Calculated properties

Formula & Case & Functional & Remark & NQCC C_Q for ¹⁷O [MHz] \\
\hline
InGaZnO4 in the amorphous state & O atom (bonded to 4 Zn; 2.61 Å from the defect) at an O vacancy holding one H (charge -1; as H on metal; the missing O was bonded to 1 In, 1 Ga and 2 Zn; nearest metals Ga at 1.7 Å, Zn at 2.0 Å, Zn at 2.4 Å, In at 3.1 Å and Ga at 3.2 Å) & LAK on r2SCAN geometries & such values missed their lab check; a learned potential made the glass; it may ionize in a larger cell; metals trap two of the electrons, and in HSE06 such forms are almost never as stable as charge +1 & 2.42 \\